TiNb<sub>2</sub>Mo<sub>5</sub> in I4/mmm, no. 139
functional: LDA
remark: doubtful: it includes the strain energy of another functional's geometry
mixing enthalpy with respect to Im-3m Ti<sub>3</sub>Mo<sub>5</sub> and Im-3m Nb<sub>3</sub>Mo<sub>5</sub>: -5.807 meV atom⁻¹